Simulation summary

Task: estimate the RPBE on rescaled r2SCAN geometries result for Cl<sub>i</sub> in PtAl<sub>2</sub> in No. 225 (HCl/H<sub>2</sub> atmosphere at 1 bar per gas, in the absence of compound formation) (remark: not checked against measurements; a lower, broken-up form of the interstitial isn't counted).
Answer: log10 of the chlorine solubility (atoms per host atom) at 100 °C -49.7, log10 of the chlorine solubility (atoms per host atom) at 400 °C -28.9 and log10 of the chlorine solubility (atoms per host atom) at 800 °C -19.2